Simulation summary

thermal ALD cycle IrF6/purge/HI/purge/H2/purge for Ir growth on Ir(111), doses: 10 Pa for 2 s then 100 Pa for 10 s then 100 Pa for 10 s, with 5 s purges
functional: a mean-field microkinetic model on optB88-vdW//rev-vdW-DF2 (worse than guessing on published processes)
remark: this model missed its lab check; no growth of Ir; that may be false, as this functional puts deposition too far uphill
net Ir growth per cycle (100 °C): 0.00 atoms/nm²
net Ir growth per cycle (200 °C): 0.00 atoms/nm²
net Ir growth per cycle (300 °C): 0.00 atoms/nm²
net Ir growth per cycle (400 °C): 0.029 atoms/nm²